Computed values

Neutral Sc on the In site in ScInAl<sub>2</sub>N<sub>4</sub> [#82] (32-atom simulation cell, with respect to the elemental phases) was studied in PET-OMat-S (machine-learned potential), where its formation energy equals -3.18 eV. Within r²SCAN, a neutral In vacancy (site 1 of 2) in Ni6In2BiSb [P2] (30-atom cell, from the pure elements) (remark: doubtful: it includes the strain energy of another functional's geometry) is found to have a formation energy of 2.57 eV. Within WC, a Rh_i⁰ center in barium strontium rhodium germanide (BaSrRh4Ge4) [C2/m, No. 12] (supercell size: 30 atoms, reference: pure elements) (remark: doubtful: it includes the strain energy of another functional's geometry) is found to have a formation energy of 1.57 eV. Neutral Al on the Co site (6-fold site) in Co<sub>2</sub>Al<sub>5</sub> [#194] (Co-rich limit, 28-atom supercell) was studied in r²SCAN, where its formation energy equals 4.35 eV. Within GGA-PBE, a neutral N vacancy (next to 6 Mo) in ordered W<sub>0.25</sub>Mo<sub>0.75</sub>N [#164] (32-atom simulation cell, with respect to the elemental phases) is found to have a formation energy of 1.13 eV. Neutral Nb on the Ge site in A15 Nb<sub>3</sub>Ge (Ge-rich limit, 32-atom supercell) was studied in SevenNet-0 (machine-learned potential), where its formation energy equals 2.30 eV. Within GGA-PBEsol, a neutral Se vacancy in In<sub>2</sub>GaTe<sub>2</sub>Se [#156] (24-atom simulation cell, with respect to the elemental phases) is found to have a formation energy of 1.40 eV. Within PET-OMat-S (machine-learned potential), neutral C on the B site in MgBC [#187] (36-atom simulation cell, with respect to the elemental phases) is found to have a formation energy of 2.36 eV. A neutral Ga vacancy (site 2 of 2) in InGa<sub>2</sub>Sb<sub>3</sub> [#156] (24-atom simulation cell, with respect to the elemental phases) was studied in PBE+D3 (remark: doubtful), where its formation energy equals 2.06 eV. Within optB88-vdW, a neutral Se vacancy (site 4 of 4) in Mo<sub>4</sub>S<sub>3</sub>Se<sub>4</sub>Te [#8] (24-atom simulation cell, with respect to the elemental phases) is found to have a formation energy of 3.04 eV. Within AM05, neutral Li in an interstitial position in zinc blende Si<sub>0.5</sub>Ge<sub>0.5</sub> (Si-rich limit, 54-atom supercell) (remark: doubtful: it includes the strain energy of another functional's geometry) is found to have a formation energy of 0.39 eV. Within r²SCAN, a neutral Ti vacancy in TiFe [#221] (Ti-rich limit, 32-atom supercell) (remark: doubtful: it includes the strain energy of another functional's geometry) is found to have a formation energy of 4.46 eV. Within GGA-PBEsol, a neutral P-on-Al antisite (site 2 of 3) in Ga2Al3P4As [Cm] (30-atom cell, from the pure elements) is found to have a formation energy of 2.88 eV. A neutral Cu vacancy (site 2 of 2) in Cu2ZnSnS4 [I-4] (32-atom cell, from the pure elements) was studied in GGA-PBEsol, where its formation energy equals 0.85 eV. Within rev-vdW-DF2, a neutral Sb vacancy (site 2 of 3) in BiSb<sub>3</sub>Se<sub>3</sub>Te<sub>3</sub> [#8] (30-atom simulation cell, with respect to the elemental phases) is found to have a formation energy of 2.18 eV. Within GGA-PBEsol, a neutral Ge vacancy in Zn<sub>2</sub>SnGeO<sub>6</sub> [#146] (40-atom simulation cell, with respect to the elemental phases) (remark: doubtful: it includes the strain energy of another functional's geometry) is found to have a formation energy of 9.37 eV. A neutral Se-on-Te antisite in Pb4Se3Te [R-3m] (32-atom cell, from the pure elements) was studied in PET-OMat-S (machine-learned potential), where its formation energy equals -0.27 eV. Neutral Pt on the Ni site (site 2 of 3) in Ni<sub>3</sub>PtSi<sub>4</sub> [#6] (32-atom simulation cell, with respect to the elemental phases) was studied in GGA-PBEsol, where its formation energy equals -0.10 eV. Neutral C in an interstitial position in TiMo<sub>6</sub> [#2] (Ti-rich limit, 28-atom supercell) was studied in PET-OMAD-S (machine-learned potential), where its formation energy equals 0.71 eV. Within GGA-PBEsol, a neutral N vacancy in PaN [Fm-3m] (32-atom cell, Pa-rich) is found to have a formation energy of 1.13 eV. Neutral Li in an interstitial position in t-Se (27-atom simulation cell, with respect to the elemental phases) was studied in GGA-PBE (remark: doubtful), where its formation energy equals -0.67 eV. Within MACE-MPA-0 (machine-learned potential), neutral Co on the Si site (next to 4 Ni) in CoNi<sub>2</sub>Si<sub>6</sub> [#164] (36-atom simulation cell, with respect to the elemental phases) is found to have a formation energy of -0.08 eV. Within GGA-PBEsol, a neutral Cu vacancy (site 2 of 4) in InCu<sub>7</sub>O<sub>4</sub> [#10] (24-atom simulation cell, with respect to the elemental phases) is found to have a formation energy of -0.07 eV. The neutral In self-interstitial in In<sub>4</sub>TeSe<sub>2</sub>S [#160] (32-atom simulation cell, with respect to the elemental phases) was studied in PET-OMat-S+D3(BJ) (machine-learned potential), where its formation energy equals 1.11 eV.